DFT results

compound & system & method & remark & infrared intensity (per cell, field normal to the surface) [km/mol] \\
\hline
Q³ α-cristobalite SiO2(101) surface (4.9 SiOH nm⁻²) & band of the Si-O stretch of OH bonded to Si (mixed with the bend of OH bonded to Si; motion of the slab's own bonds; 8 modes per cell) at the reacting site before the step O-H* + MoCl5 → O-MoCl4* + HCl, in-plane cell area of 1.6 nm² & r2SCAN+rVV10 & not checked against measurements & 620 \\